Computed values

Crystal, Space group, System, Functional, Remark, Minimum interatomic distance [angstrom]
CuIn2Se3Cl, No. 8, -, r2SCAN, -, 2.374
CdPbAsP, No. 9, -, r2SCAN, -, 2.566
CsCaMnCl6, No. 5, -, HSE06, -, 2.299
cadmium diarsenide, No. 14, -, r2SCAN, -, 2.422
Nd2Ni2Al(100), No. 71, 4.1 Å thick, PBEsol, doubtful, 2.311
ordered CdS0.2Se0.2Te0.6, No. 8, -, HSE06, -, 2.564
Ba2Nb2O7, No. 12, -, HSE06, -, 1.818
Zr2Nb2C3, C2/m, -, r2SCAN, -, 2.173
θ-Al2O3, C2/m, -, r2SCAN, -, 1.754
Ba8ZnGa2, No. 12, -, r2SCAN, -, 3.341
monoclinic sodium hexafluoroscandate, -, -, HSE06, -, 2.006
ScNi8P2, No. 12, -, r2SCAN, -, 2.129
Pd5Se4, No. 14, -, PBEsol, -, 2.404
Cd3O2S, No. 9, -, HSE06, -, 2.187
Ti4W, No. 11, -, r2SCAN, -, 2.517
Ca2In2Bi3, C2/m, -, r2SCAN, -, 3.029
Pt2Ni8Ga, No. 12, -, r2SCAN, -, 2.459
cesium plutonyl chloride(001), No. 12, 5.9 Å thick, PBEsol, "doubtful: the run may have ended in a false, metastable or unconverged electronic or spin state", 1.757
LaCoN3, No. 12, -, r2SCAN, -, 1.170
AuAlS2, No. 15, -, HSE06, -, 2.328
Sn2Zr3Se8, No. 12, -, HSE06, -, 2.576
CuTe2Se2, No. 15, -, PBEsol, -, 2.368
CoGeO3, C2/c, -, HSE06, -, 1.717
TiRuO4, No. 14, -, r2SCAN, -, 1.926